Calculated properties

| compound | space group | case | method | remark | net magnetic moment μ [μ_B/atom] |
|---|---|---|---|---|---|
| L10 NiFe | P4/mmm, tetragonal | (101) face, 6.2 Å film | revPBE | - | 1.73 |
| hcp Ni | P63/mmc, hexagonal | (0001) face, 8.0 Å film | DFT-r2SCAN | doubtful: the cells may be in different spin or electronic states, so their differences needn't come from the stated change | 0.68 |